Calculated properties

In5GaN6 in P31m, #157 (+3% [1-100] uniaxial strain) was studied in GFN1-xTB (tight binding), where its energy relative to the unstrained cell equals 4.165 meV/atom and its uniaxial stress, positive in tension equals 2.736 GPa. Within PET-OMAD-S (machine-learned potential), InGaO3 in R-3 (+2.25% shear strain between [1-100] and [11-20]) is found to have an energy relative to the unstrained cell of 1.453 meV/atom and a shear stress of 1.842 GPa. monoclinic hafnium(IV) oxide (+2% [010] uniaxial strain) was studied in PET-OMAD-S (machine-learned potential), where its energy relative to the unstrained cell equals 3.483 meV/atom and its uniaxial stress, positive in tension equals 5.223 GPa. indium gallium zinc oxide in R3m, #160 (uniaxial strain ∥ [0001]: -1.5%, transverse dimensions constant) was studied in DFT (PBEsol), where its energy relative to the unstrained cell equals 2.356 meV/atom and its uniaxial stress, positive in tension equals -3.991 GPa.